Relaxed structures from a DFT study of Co on Zr's site in free-standing monolayer 1T-ZrS2

They can include metastable forms and reference structures, such as a clean host or a free molecule. Learned potentials proposed many of the starting structures, and made any amorphous part.

A slab (CoS72Zr35, charge +2, net moment 5 μB), relaxed in HSE06:
108
Lattice="22.0655 0 0 -11.0328 19.1093 0 0 0 19" pbc="T T F"
S 1.915 1.128 7.768
S 20.079 1.088 7.875
S -0.021 4.269 7.875
S 3.723 4.263 7.929
S 18.333 4.253 7.943
S -1.877 7.444 7.891
S 1.865 7.454 7.893
S -3.716 10.612 7.929
S 0.005 10.631 7.895
S -1.846 13.82 7.918
S 1.869 13.825 7.95
S 5.518 1.059 7.968
S 9.175 1.071 8.032
S 12.875 1.07 8.038
S 7.357 4.246 8.032
S 14.691 4.242 8.033
S 5.557 7.45 7.993
S 16.503 7.429 7.977
S 3.722 10.635 7.963
S 14.66 10.598 8.028
S -5.572 13.785 7.978
S -3.693 17.017 7.965
S 0.01 17.014 7.977
S 3.725 17.002 8.022
S 16.571 1.027 8.067
S 11.023 4.251 8.058
S 9.201 7.447 8.078
S 12.846 7.439 8.071
S 7.398 10.641 8.078
S 5.587 13.823 8.057
S -7.51 16.901 8.094
S 11.019 10.657 8.155
S 12.812 13.817 8.179
S 9.228 13.946 8.326
S 7.574 16.909 8.271
Co -0.011 0.78 8.742
Zr 3.742 0.037 9.316
Zr 1.844 3.279 9.317
Zr -0.01 6.415 9.271
Zr -1.836 9.57 9.322
Zr 1.836 9.575 9.336
Zr -3.662 12.729 9.344
Zr 0.007 12.741 9.331
Zr 5.514 3.222 9.443
Zr 16.536 3.196 9.447
Zr -1.876 3.27 9.358
Zr 3.68 6.401 9.354
Zr 18.369 6.387 9.367
Zr 5.503 9.55 9.45
Zr 16.563 9.523 9.417
Zr 3.674 12.74 9.403
Zr -5.455 15.916 9.351
Zr -1.821 15.917 9.371
Zr 1.826 15.928 9.406
Zr 7.38 0.011 9.472
Zr 11.038 0.008 9.454
Zr 14.703 0.025 9.484
Zr 9.189 3.187 9.483
Zr 12.862 3.189 9.484
Zr 7.357 6.373 9.474
Zr 11.028 6.352 9.509
Zr 14.7 6.362 9.47
Zr 12.858 9.521 9.541
Zr 14.747 12.626 9.464
Zr 7.344 12.685 9.525
Zr 5.467 15.932 9.463
S 11.249 17.733 9.5
Zr 9.195 9.527 9.553
Zr 7.336 19.103 9.564
Zr 11.012 12.694 9.681
Zr -9.004 15.703 9.744
Zr 9.034 15.828 10.052
S 0 2.063 10.627
S -0.005 8.496 10.747
S 3.601 2.089 10.778
S -1.815 5.344 10.772
S 1.808 5.326 10.756
S -3.645 8.5 10.805
S 3.636 8.493 10.816
S -1.831 11.679 10.768
S 1.816 11.678 10.792
S -0.011 14.846 10.806
S -3.676 14.857 10.798
S -5.59 18.051 10.814
S 7.312 2.117 10.886
S 11.022 2.109 10.904
S 14.722 2.133 10.905
S 18.437 2.185 10.864
S 5.46 5.309 10.858
S 9.169 5.297 10.921
S 12.881 5.3 10.922
S 16.583 5.321 10.859
S 7.309 8.477 10.921
S 14.753 8.482 10.901
S -5.464 11.668 10.852
S 5.467 11.671 10.899
S 3.657 14.859 10.863
S -9.361 18 10.936
S -1.857 18.017 10.857
S 1.823 18.027 10.873
S 5.49 18.049 10.933
S 11.032 8.468 10.969
S 9.146 11.636 11.025
S 12.941 11.641 10.986
S -7.194 14.798 11.009
S 11.101 14.809 11.148
S 7.182 14.786 11.154
S 9.017 18.075 11.232

A slab (CoS72Zr35, charge +2, net moment 1 μB), relaxed in HSE06:
108
Lattice="22.0655 0 0 -11.0328 19.1093 0 0 0 19" pbc="T T F"
S 5.511 1.11 7.841
S -7.416 16.851 7.941
S -3.655 16.99 7.926
S 1.529 1.103 8.025
S 9.178 1.08 7.991
S 12.883 1.077 8.038
S -0.069 4.301 8.024
S 3.663 4.295 7.999
S 7.33 4.272 8.04
S -3.684 10.585 8.034
S 0.025 10.619 8.04
S -5.535 13.726 7.998
S -1.811 13.79 7.986
S 0.034 16.995 8.001
S 16.596 1.065 8.104
S 20.268 1.06 8.146
S 11.017 4.27 8.064
S 14.698 4.263 8.078
S 18.364 4.255 8.052
S -1.854 7.436 8.054
S 12.851 7.441 8.123
S 16.533 7.418 8.07
S 1.844 7.457 8.061
S 5.517 7.467 8.102
S 9.183 7.459 8.125
S 3.712 10.641 8.104
S 14.686 10.561 8.084
S 12.84 13.685 8.085
S 1.888 13.811 8.056
S 3.746 16.996 8.082
S 11.019 10.639 8.195
S 7.385 10.668 8.17
S 5.587 13.837 8.157
S 9.244 13.956 8.327
S 7.519 16.973 8.278
S 11.271 17.367 8.672
Zr 3.696 0.051 9.072
Zr -5.449 15.92 9.304
Zr 7.359 0 9.39
Zr 11.032 0.012 9.434
Zr 1.817 3.221 9.354
Zr 5.487 3.214 9.435
Zr -3.636 12.732 9.409
Zr -1.813 15.919 9.395
Zr 14.705 0.031 9.494
Co -0.206 0.356 9.501
Zr 9.17 3.185 9.459
Zr 12.849 3.192 9.489
Zr 16.521 3.198 9.52
Zr -1.898 3.29 9.498
Zr -3.692 6.396 9.5
Zr 0.004 6.404 9.476
Zr 3.657 6.393 9.499
Zr 7.342 6.373 9.523
Zr 11.017 6.353 9.543
Zr 14.692 6.358 9.538
Zr -5.489 9.509 9.503
Zr -1.818 9.567 9.463
Zr 1.845 9.58 9.505
Zr -7.269 12.592 9.506
Zr 0.024 12.746 9.455
Zr 3.691 12.762 9.534
Zr -9.006 15.599 9.505
Zr 1.844 15.939 9.472
Zr 18.375 0.036 9.647
Zr 9.187 9.53 9.605
Zr 12.859 9.515 9.599
Zr 5.509 9.563 9.56
Zr 7.355 12.738 9.609
Zr 5.508 15.965 9.561
Zr 11.004 12.679 9.704
Zr 9.142 15.935 9.935
S -9.644 18.034 10.333
S 3.61 1.98 10.723
S -5.673 18.085 10.678
S 7.291 2.083 10.839
S -3.686 14.888 10.81
S -1.896 18.05 10.827
S -0.017 2.089 10.852
S 10.996 2.107 10.89
S 14.687 2.132 10.934
S -1.831 5.333 10.945
S 1.815 5.274 10.893
S 5.475 5.256 10.913
S 9.162 5.27 10.939
S 16.555 5.322 10.945
S -3.654 8.5 10.932
S -0.004 8.513 10.919
S -5.453 11.671 10.925
S -1.832 11.702 10.88
S 1.829 11.704 10.931
S -7.237 14.834 10.925
S -0.015 14.887 10.873
S 1.81 18.066 10.892
S 18.379 2.213 10.973
S 12.857 5.286 10.958
S 3.66 8.491 10.956
S 7.33 8.467 10.995
S 11.028 8.461 11.016
S 14.743 8.48 10.972
S 5.508 11.7 11.004
S 12.947 11.656 11.011
S 3.669 14.898 10.955
S 5.481 18.085 10.996
S 9.31 18.334 10.983
S 9.177 11.659 11.077
S 11.179 14.848 11.069
S 7.313 14.89 11.159

A slab (CoS72Zr35, charge +1), relaxed in HSE06:
108
Lattice="22.0655 0 0 -11.0328 19.1093 0 0 0 19" pbc="T T F"
S 5.51 1.099 7.865
S -7.393 16.856 7.941
S 1.542 1.089 8.045
S 9.175 1.068 8.007
S 12.878 1.067 8.041
S -0.044 4.298 8.049
S 3.634 4.275 8.034
S 7.323 4.261 8.037
S -3.674 10.591 8.048
S -5.524 13.733 8.012
S -1.81 13.793 8.016
S -3.65 16.988 7.956
S 0.032 16.989 8.025
S 16.579 1.063 8.073
S 20.258 1.097 8.098
S 11.012 4.26 8.053
S 14.692 4.262 8.053
S 18.373 4.275 8.051
S -1.838 7.439 8.073
S 9.177 7.45 8.101
S 12.849 7.44 8.097
S 16.535 7.43 8.063
S 1.827 7.452 8.084
S 5.505 7.46 8.096
S 0.021 10.62 8.066
S 3.699 10.639 8.108
S 14.691 10.571 8.072
S 7.375 10.664 8.147
S 12.843 13.697 8.066
S 1.881 13.812 8.075
S 5.574 13.838 8.149
S 3.739 16.99 8.087
S 11.018 10.634 8.161
S 7.519 16.95 8.241
S 9.241 13.953 8.294
S 11.275 17.388 8.649
Zr 3.666 0.053 9.088
Zr -5.455 15.928 9.336
Zr 7.351 0.001 9.421
Zr 1.76 3.154 9.438
Zr 5.465 3.21 9.434
Zr -3.639 12.731 9.434
Zr -1.812 15.92 9.429
Zr 11.042 0.013 9.451
Zr 14.739 0.034 9.498
Co -0.194 0.337 9.499
Zr -1.842 3.192 9.499
Zr 9.166 3.18 9.458
Zr 12.861 3.186 9.477
Zr 16.549 3.198 9.475
Zr 11.02 6.347 9.519
Zr -3.669 6.355 9.501
Zr -0.011 6.377 9.528
Zr 3.635 6.363 9.499
Zr 7.333 6.368 9.506
Zr 14.703 6.357 9.508
Zr -5.483 9.496 9.502
Zr -1.824 9.556 9.492
Zr 1.843 9.565 9.524
Zr 5.501 9.554 9.549
Zr -7.273 12.598 9.498
Zr 0.027 12.74 9.482
Zr 3.696 12.762 9.54
Zr -9.022 15.624 9.483
Zr 1.851 15.944 9.495
Zr 18.456 0.052 9.562
Zr 9.184 9.529 9.57
Zr 12.86 9.518 9.57
Zr 7.356 12.743 9.579
Zr 5.521 15.982 9.565
Zr 10.999 12.688 9.661
Zr 9.153 15.96 9.91
S -9.664 18.034 10.345
S -5.674 18.082 10.704
S 3.628 1.964 10.757
S 7.294 2.092 10.85
S -3.688 14.885 10.839
S -0.045 2.113 10.901
S 11.001 2.117 10.891
S 14.698 2.143 10.917
S -1.855 5.335 10.95
S 1.824 5.283 10.928
S 5.482 5.257 10.913
S 9.164 5.276 10.925
S 12.857 5.291 10.935
S 16.542 5.312 10.929
S -3.669 8.505 10.939
S -0.003 8.517 10.948
S -5.469 11.675 10.929
S -1.834 11.702 10.905
S 1.838 11.703 10.947
S -7.262 14.841 10.919
S -0.009 14.887 10.899
S -1.891 18.054 10.853
S 1.82 18.072 10.903
S 18.368 2.187 10.951
S 3.67 8.49 10.958
S 7.336 8.467 10.975
S 11.025 8.464 10.985
S 14.731 8.477 10.954
S 5.52 11.697 10.992
S 9.18 11.656 11.043
S 12.934 11.653 10.986
S 11.171 14.835 11.045
S 3.682 14.897 10.962
S 5.514 18.099 10.965
S 9.32 18.317 10.954
S 7.327 14.887 11.135

A slab (CoS72Zr35, charge +1), relaxed in HSE06:
108
Lattice="22.0655 0 0 -11.0328 19.1093 0 0 0 19" pbc="T T F"
S 18.251 4.322 7.947
S 12.869 13.645 7.946
S 5.543 1.086 8.032
S 3.711 4.257 8.032
S 7.36 16.989 8.036
S 1.68 0.97 8.107
S 20.413 1.021 8.114
S 9.183 1.051 8.108
S 12.867 1.063 8.102
S 16.543 1.077 8.065
S 0.019 4.203 8.075
S 7.409 4.277 8.067
S 11.047 4.26 8.111
S 14.694 4.268 8.116
S -1.852 7.423 8.129
S 1.83 7.415 8.119
S 5.501 7.427 8.108
S 9.212 7.437 8.111
S 16.536 7.434 8.141
S -3.689 10.61 8.139
S 0 10.617 8.129
S 3.664 10.617 8.121
S 7.354 10.611 8.102
S 11.043 10.591 8.117
S 14.706 10.604 8.141
S -5.53 13.793 8.13
S -1.838 13.8 8.129
S 1.831 13.797 8.133
S 5.507 13.815 8.102
S 9.204 13.788 8.065
S -7.384 17.025 8.076
S -3.696 16.987 8.119
S -0.006 16.974 8.121
S 3.685 16.971 8.102
S 11.091 17.169 8.115
S 12.876 7.434 8.151
Zr 20.001 3.26 9.161
Zr 12.824 15.69 9.161
Zr 18.502 0.014 9.435
Zr 3.696 0.096 9.369
Zr 1.931 3.152 9.369
Zr 9.263 16.016 9.435
Co 10.998 19.091 9.421
Zr 5.558 3.209 9.47
Zr 9.2 3.185 9.528
Zr 12.845 3.174 9.538
Zr 16.466 3.151 9.537
Zr 0.001 6.331 9.544
Zr 7.358 6.375 9.529
Zr 9.172 9.537 9.538
Zr -1.821 9.558 9.543
Zr 5.52 9.576 9.528
Zr 10.962 12.684 9.538
Zr -3.665 12.754 9.543
Zr 7.351 12.789 9.501
Zr -5.55 15.945 9.545
Zr 5.56 15.95 9.549
Zr 0.021 19.102 9.528
Zr 3.718 19.082 9.501
Zr -3.701 6.426 9.587
Zr 3.682 6.39 9.557
Zr 11.033 6.37 9.574
Zr 14.694 6.363 9.598
Zr 1.837 9.546 9.554
Zr 12.858 9.544 9.598
Zr 16.541 9.55 9.568
Zr -7.318 12.691 9.588
Zr 0.01 12.745 9.584
Zr 3.684 12.75 9.558
Zr -1.848 15.927 9.553
Zr 1.851 15.925 9.558
Zr -3.658 19.103 9.557
S 18.471 2.178 10.831
S 11.122 14.908 10.831
S 9.337 18.131 10.796
S 7.35 2.134 10.946
S 3.748 2.164 10.868
S -1.857 5.151 10.861
S 1.826 5.199 10.921
S 5.523 5.299 10.946
S -7.5 14.925 10.861
S 7.424 14.903 10.923
S -5.617 18.092 10.921
S 5.586 18.088 10.923
S 11.032 2.117 10.971
S 14.717 2.103 10.969
S 9.181 5.301 10.974
S 12.861 5.289 11.003
S 16.556 5.283 10.978
S -3.671 8.485 11.008
S -0.005 8.452 10.976
S 3.678 8.477 10.98
S 7.349 8.496 10.971
S 11.011 8.493 11.003
S 14.713 8.495 11.018
S -5.519 11.687 11.008
S -1.85 11.672 10.989
S 1.845 11.667 10.991
S 5.536 11.687 10.962
S 9.18 11.694 10.969
S 12.853 11.697 10.979
S -3.715 14.879 10.976
S -0.006 14.874 10.991
S 3.703 14.877 10.975
S -1.853 18.056 10.98
S 1.856 18.06 10.962
S 0.49 1.465 11.053
S -9.522 18.803 11.054

A slab (CoS72Zr35, charge +1, net moment 4 μB), relaxed in HSE06:
108
Lattice="22.0655 0 0 -11.0328 19.1093 0 0 0 19" pbc="T T F"
S 5.532 1.091 7.778
S 1.742 1.163 7.762
S 9.185 1.068 7.931
S -0.079 4.29 7.896
S 3.705 4.299 7.858
S 7.355 4.257 7.929
S -1.873 7.44 7.94
S 1.84 7.467 7.901
S 5.541 7.469 7.945
S -3.698 10.597 7.942
S 0.007 10.631 7.919
S -5.543 13.745 7.933
S -1.828 13.802 7.906
S -7.412 16.86 7.879
S -3.663 16.991 7.876
S 0.027 16.997 7.939
S 12.886 1.07 7.991
S 20.14 1.054 8.045
S 14.721 4.243 8.028
S 18.359 4.244 7.996
S 11.04 4.256 7.985
S 12.872 7.436 8.035
S 16.531 7.418 7.993
S 9.208 7.452 8.001
S 14.689 10.583 8.003
S 3.707 10.653 7.959
S 7.392 10.667 8.034
S 12.83 13.726 8.021
S 1.874 13.823 7.96
S 3.747 16.988 8.032
S 16.62 1.027 8.122
S 11.034 10.643 8.085
S 5.573 13.857 8.058
S 9.233 13.969 8.26
S 7.528 16.98 8.289
S 11.215 17.362 8.662
Zr 3.688 0.051 9.011
Co -0.079 0.615 9.171
Zr 1.83 3.233 9.208
Zr 7.357 -0.002 9.339
Zr 5.496 3.214 9.326
Zr 0.008 6.406 9.329
Zr 3.669 6.398 9.33
Zr -3.649 12.738 9.334
Zr -5.471 15.929 9.269
Zr -1.821 15.922 9.335
Zr 11.043 0.007 9.384
Zr 14.734 0.02 9.445
Zr 9.179 3.182 9.374
Zr 12.862 3.183 9.434
Zr -1.876 3.265 9.427
Zr -3.688 6.384 9.42
Zr 7.351 6.377 9.385
Zr 11.027 6.355 9.443
Zr -5.496 9.518 9.421
Zr -1.824 9.568 9.353
Zr 1.848 9.58 9.355
Zr 5.516 9.57 9.408
Zr 14.771 12.625 9.436
Zr 0.02 12.749 9.352
Zr 3.693 12.757 9.42
Zr 1.843 15.941 9.406
Zr 16.538 3.166 9.478
Zr 14.705 6.354 9.468
Zr 9.19 9.54 9.472
Zr 12.86 9.527 9.5
Zr 7.366 12.751 9.487
Zr -9.044 15.668 9.458
Zr 5.51 15.949 9.535
Zr 10.994 12.707 9.591
Zr 7.41 19.076 9.76
Zr 9.129 15.963 9.991
S -9.692 18.053 10.31
S 3.615 2.013 10.624
S -5.66 18.093 10.635
S 1.845 5.308 10.73
S 7.296 2.106 10.762
S 10.995 2.114 10.828
S 0.068 2.179 10.77
S 5.479 5.28 10.778
S 9.16 5.286 10.832
S -1.801 5.354 10.837
S -3.647 8.51 10.838
S 0.01 8.509 10.783
S 3.664 8.493 10.798
S -5.464 11.676 10.844
S -1.83 11.692 10.783
S 1.826 11.684 10.809
S -3.684 14.879 10.751
S -0.021 14.868 10.796
S -1.893 18.046 10.775
S 1.796 18.05 10.84
S 14.687 2.132 10.893
S 12.856 5.296 10.882
S 16.565 5.331 10.882
S 7.327 8.469 10.855
S 11.021 8.468 10.905
S 14.741 8.488 10.887
S 5.496 11.671 10.872
S 12.935 11.652 10.922
S -7.246 14.852 10.865
S 3.642 14.859 10.883
S 18.424 2.236 10.951
S 9.17 11.641 10.959
S 11.184 14.81 11.033
S 5.422 18.046 10.986
S 7.249 14.798 11.099
S 9.055 18.074 11.238

A slab (CoS72Zr35, net moment 1 μB), relaxed in HSE06:
108
Lattice="22.0655 0 0 -11.0328 19.1093 0 0 0 19" pbc="T T F"
S 7.346 4.241 8.049
S 11.031 4.24 8.039
S 14.718 4.243 8.041
S 9.188 7.432 8.037
S 12.878 7.434 8.038
S 11.034 10.624 8.037
S 9.199 13.84 8.048
S 5.484 1.047 8.066
S 9.181 1.047 8.063
S 12.879 1.048 8.055
S 16.583 1.048 8.051
S 0.002 4.248 8.089
S 3.648 4.225 8.068
S 18.421 4.228 8.062
S -1.827 7.427 8.096
S 1.828 7.424 8.095
S 5.497 7.427 8.063
S 16.569 7.431 8.064
S -3.668 10.621 8.091
S -0.002 10.615 8.098
S 3.667 10.618 8.081
S 7.347 10.629 8.052
S 14.721 10.633 8.062
S -5.514 13.813 8.092
S -1.84 13.801 8.096
S 1.835 13.8 8.087
S 5.514 13.811 8.074
S 12.872 13.84 8.056
S -7.352 16.987 8.084
S -3.688 16.981 8.093
S -0.003 16.977 8.082
S 3.684 16.981 8.076
S 7.358 16.987 8.069
S 1.687 0.975 8.166
S 20.381 0.976 8.157
S 11.035 17.167 8.159
Co 0 0.002 9.508
Zr 3.637 0 9.511
Zr 7.341 0 9.508
Zr 11.033 0 9.496
Zr 14.725 0.001 9.491
Zr 18.429 0.001 9.498
Zr -1.816 3.145 9.512
Zr 1.817 3.15 9.516
Zr 5.5 3.176 9.485
Zr 9.189 3.184 9.476
Zr 12.876 3.183 9.471
Zr 16.564 3.177 9.469
Zr -3.669 6.355 9.506
Zr 0 6.353 9.541
Zr 3.67 6.357 9.508
Zr 7.352 6.366 9.475
Zr 11.033 6.37 9.463
Zr 14.715 6.367 9.473
Zr -1.839 9.549 9.532
Zr 1.838 9.55 9.526
Zr -5.516 9.554 9.502
Zr 5.516 9.555 9.494
Zr 9.195 9.559 9.467
Zr 12.871 9.56 9.47
Zr -3.681 12.743 9.529
Zr 0 12.739 9.529
Zr 3.681 12.743 9.514
Zr -7.362 12.753 9.503
Zr 7.363 12.752 9.485
Zr 11.032 12.757 9.465
Zr -5.531 15.934 9.535
Zr -1.844 15.926 9.525
Zr 1.843 15.926 9.515
Zr 5.531 15.934 9.512
Zr -9.215 15.96 9.506
Zr 9.212 15.96 9.502
S 9.344 18.134 10.849
S -0.001 1.947 10.861
S 3.682 2.124 10.938
S 7.351 2.13 10.92
S 11.035 2.132 10.911
S 14.718 2.128 10.907
S 18.382 2.122 10.927
S 5.521 5.301 10.92
S 9.196 5.31 10.903
S 12.87 5.308 10.9
S 16.545 5.297 10.913
S -3.687 8.479 10.943
S 3.688 8.482 10.94
S 7.364 8.492 10.909
S 11.032 8.493 10.898
S 14.7 8.488 10.912
S -5.534 11.679 10.941
S 5.534 11.681 10.927
S 9.201 11.683 10.902
S 12.859 11.681 10.909
S -7.384 14.881 10.95
S 3.685 14.867 10.944
S 7.38 14.88 10.934
S 11.03 14.857 10.924
S -9.349 18.136 10.855
S -1.844 18.062 10.94
S 1.849 18.061 10.93
S 5.545 18.06 10.935
S -1.839 5.274 10.954
S 1.838 5.276 10.957
S 0.002 8.489 10.963
S -1.841 11.677 10.961
S 1.847 11.678 10.954
S -3.681 14.867 10.96
S 0.004 14.869 10.954
S -5.546 18.062 10.954

A slab (CoS72Zr35, net moment 3 μB), relaxed in HSE06:
108
Lattice="22.0655 0 0 -11.0328 19.1093 0 0 0 19" pbc="T T F"
S 1.79 1.03 7.939
S 5.554 1.069 7.955
S 9.207 1.053 8.042
S -0.05 4.248 8.003
S 11.055 4.249 8.048
S 3.703 4.275 7.954
S 7.381 4.262 8.006
S 1.833 7.436 8.049
S 5.515 7.446 8.044
S 9.206 7.45 8.049
S -7.381 16.94 8.007
S -3.677 16.978 8.047
S 16.621 1.013 8.15
S 12.895 1.05 8.08
S 14.732 4.234 8.076
S 18.405 4.203 8.071
S -1.844 7.423 8.064
S 12.885 7.44 8.062
S 16.564 7.424 8.068
S -3.678 10.615 8.071
S -0.003 10.617 8.074
S 3.676 10.629 8.082
S 7.357 10.642 8.082
S 11.032 10.642 8.078
S 14.71 10.633 8.068
S -5.527 13.801 8.064
S -1.839 13.797 8.074
S 1.843 13.803 8.101
S 5.518 13.824 8.126
S 12.841 13.842 8.076
S 0.011 16.977 8.081
S 3.699 16.975 8.126
S 20.343 0.922 8.205
S 9.188 13.888 8.152
S 7.373 16.994 8.214
S 10.972 17.156 8.208
Zr 3.652 0.038 9.288
Zr 1.861 3.142 9.282
Zr 5.522 3.187 9.406
Zr 11.033 0 9.499
Zr 14.72 0.003 9.53
Zr 20.256 3.129 9.491
Zr 9.199 3.185 9.456
Zr 12.881 3.186 9.5
Zr 16.568 3.165 9.517
Zr -3.664 6.347 9.499
Zr 0.008 6.342 9.482
Zr 3.67 6.362 9.468
Zr 7.358 6.373 9.458
Zr 11.039 6.373 9.482
Zr 14.722 6.366 9.494
Zr -1.841 9.543 9.503
Zr 1.833 9.547 9.498
Zr -5.515 9.554 9.499
Zr 5.516 9.554 9.5
Zr 9.2 9.561 9.503
Zr 12.873 9.566 9.496
Zr -3.688 12.743 9.502
Zr -0.005 12.736 9.517
Zr 3.675 12.735 9.541
Zr 7.363 12.746 9.531
Zr -7.367 12.759 9.498
Zr 11.024 12.767 9.519
Zr -5.534 15.945 9.481
Zr -1.847 15.923 9.497
Zr 1.834 15.924 9.541
Zr -9.222 15.977 9.507
Co -11.028 19.103 9.496
Zr -3.687 19.106 9.465
Zr 5.51 15.921 9.59
Zr 9.171 15.968 9.717
Zr 7.381 19.07 9.713
S 0.06 1.947 10.786
S 3.662 2.115 10.783
S 1.844 5.22 10.847
S -5.585 18.095 10.849
S -9.307 18.187 10.796
S 7.335 2.134 10.87
S 11.022 2.132 10.915
S 14.71 2.131 10.95
S -1.809 5.268 10.922
S 5.515 5.283 10.872
S 9.191 5.305 10.897
S 12.873 5.312 10.924
S 16.56 5.308 10.933
S -3.678 8.477 10.929
S 0.001 8.468 10.922
S 3.676 8.466 10.918
S 7.357 8.479 10.918
S 11.037 8.492 10.925
S 14.712 8.494 10.927
S -5.531 11.687 10.929
S -1.852 11.671 10.936
S 12.878 11.687 10.934
S -7.371 14.907 10.927
S -3.698 14.876 10.922
S -0.022 14.861 10.95
S -1.862 18.059 10.916
S 18.414 2.169 10.991
S 1.827 11.66 10.95
S 5.518 11.662 10.955
S 9.2 11.674 10.952
S 3.652 14.848 10.991
S 7.329 14.834 11.044
S 11.084 14.862 10.995
S 5.478 18.04 11.042
S 1.826 18.057 10.954
S 9.245 18.077 11.061

A slab (CoS72Zr35, charge -1), relaxed in r2SCAN+rVV10:
108
Lattice="22.0701 0 0 -11.035 19.1132 0 0 0 19" pbc="T T F"
S 5.482 1.039 8.047
S 16.588 1.039 8.049
S 3.641 4.228 8.046
S 7.351 4.244 8.03
S 11.036 4.241 8.033
S 14.72 4.243 8.032
S 18.43 4.228 8.049
S 9.191 7.436 8.033
S 12.881 7.436 8.034
S 11.036 10.626 8.031
S 9.195 13.847 8.047
S 12.877 13.847 8.048
S 1.67 0.965 8.126
S 9.187 1.045 8.055
S 12.885 1.045 8.056
S 20.398 0.965 8.127
S 0 4.246 8.068
S -1.823 7.428 8.086
S 1.823 7.428 8.085
S 5.499 7.433 8.054
S 16.572 7.433 8.056
S -3.668 10.624 8.083
S 0 10.619 8.094
S 3.668 10.625 8.081
S 7.348 10.635 8.054
S 14.724 10.635 8.056
S -5.514 13.82 8.086
S -1.839 13.804 8.094
S 1.839 13.804 8.094
S 5.514 13.821 8.085
S -7.357 16.99 8.068
S -3.69 16.978 8.085
S 0.001 16.978 8.082
S 3.691 16.979 8.086
S 7.358 16.991 8.068
S 11.035 17.183 8.126
Co 0 0 9.5
Zr 3.566 0 9.498
Zr 7.318 0 9.5
Zr 11.035 0 9.5
Zr 14.752 0 9.502
Zr 18.501 0.002 9.5
Zr -1.783 3.089 9.501
Zr 1.785 3.092 9.498
Zr 5.483 3.165 9.45
Zr 9.185 3.179 9.47
Zr 12.885 3.179 9.472
Zr 16.585 3.168 9.452
Zr -3.658 6.337 9.501
Zr 0.001 6.332 9.548
Zr 3.66 6.339 9.499
Zr 7.346 6.364 9.47
Zr 11.035 6.371 9.463
Zr 14.725 6.366 9.472
Zr -1.839 9.544 9.532
Zr 1.84 9.544 9.529
Zr -5.517 9.557 9.501
Zr 5.518 9.557 9.5
Zr 9.196 9.569 9.472
Zr 12.875 9.57 9.471
Zr -3.689 12.749 9.531
Zr 0 12.742 9.538
Zr 3.69 12.749 9.53
Zr -7.375 12.776 9.502
Zr 7.377 12.776 9.497
Zr 11.035 12.781 9.451
Zr -5.553 15.948 9.547
Zr -1.851 15.934 9.531
Zr 1.85 15.934 9.531
Zr 5.552 15.948 9.547
Zr 9.249 16.025 9.501
Zr 12.817 16.022 9.499
S 0.002 1.93 10.872
S 3.678 2.123 10.93
S 7.344 2.135 10.914
S 11.035 2.135 10.92
S 14.727 2.135 10.916
S 18.393 2.123 10.932
S 5.521 5.293 10.914
S 9.196 5.309 10.907
S 12.874 5.309 10.908
S 16.55 5.293 10.916
S -3.688 8.478 10.947
S 3.689 8.477 10.945
S 7.367 8.489 10.919
S 11.035 8.495 10.908
S 14.704 8.489 10.921
S -5.537 11.68 10.947
S 5.538 11.68 10.945
S 9.211 11.687 10.914
S 12.858 11.686 10.915
S 11.035 14.867 10.931
S -9.364 18.148 10.872
S -1.849 18.069 10.946
S 1.849 18.068 10.946
S 9.365 18.149 10.872
S -1.84 5.267 10.952
S 1.842 5.266 10.951
S 0.001 8.487 10.97
S -1.844 11.677 10.969
S 1.846 11.677 10.968
S -7.394 14.886 10.952
S -3.685 14.87 10.97
S 0.001 14.872 10.969
S 3.686 14.87 10.97
S 7.395 14.886 10.951
S -5.554 18.074 10.951
S 5.554 18.074 10.952
